Calculated properties

With a mean-field microkinetic model on r2SCAN+rVV10//rev-vdW-DF2 (worse than guessing on published processes), we obtain for thermal ALD of W on W(110) using WCl6 and HCOOH (doses: 10 Pa for 2 s then 100 Pa for 10 s, with 5 s purges) (remark: this model missed its lab check; saturation is unsure, as dense layers rebuild the surface; no growth of W, with solid WO2 favoured; that may be false, as this functional puts deposition too far uphill) a net W growth per cycle (300 °C) of 0.00 atoms/nm².